First-principles data

PW91 predicts that rhombohedral ordered Ba4Hf0.5Zr0.5O6 (R-3) (remark: doubtful: it includes the strain energy of another functional's geometry) has a mixing energy relative to Ba4HfO6 and Ba4ZrO6 in the R-3c structure of -0.011 meV atom⁻¹.